Simulation summary

compound  case  theory  remark  transition level (2-/0) below E$_c$ [eV]  transition level (2-/0) above E$_v$ [eV]
interstitial O in amorphous In-Ga-Zn oxide (In:Ga:Zn = 10:1:1)  at a site where it rests at charge 0 as a peroxide ion, with O bonded to In at 2.23 Å, In at 2.25 Å, and O bonded to Zn at 1.97 Å, In at 2.26 Å, In at 2.41 Å  HISS  a learned potential made the glass; not checked against measurements, and a related check on crystals missed; one site in one model  0.77  2.21